Calculated properties

Crystal & Space group & Case & Functional & Remark & Highest-frequency Γ mode without LO–TO splitting [cm-1] \\
\hline
Ba2SeS & P4/mmm & +3.6% biaxial strain in the (001) plane & PBEsol & without LO-TO splitting & 159 \\
SrTaO3 & Pm-3m & on the lattice of BaTaO3 & PBEsol & without LO-TO splitting & 576 \\
HgMnSSe & P3m1 & - & MACE-MPA-0 (machine-learned potential) & not the ground state; without LO-TO splitting & 259 \\
Mo4GaAlC2 & P-6m2 & - & MACE-MPA-0 (machine-learned potential) & without LO-TO splitting & 415 \\
TiVCN & P3m1 & - & PET-OMat-S (machine-learned potential) & without LO-TO splitting & 727 \\
titanium(IV) sulfide & P3̄m1 & - & PBE+D3(BJ) & without LO-TO splitting & 384 \\
lanthanum yttrium oxide & P3m1 & - & PBEsol & without LO-TO splitting & 492 \\
Cu₂CdO₄ & I4₁/amd & - & SevenNet-0 (machine-learned potential) & without LO-TO splitting & 567 \\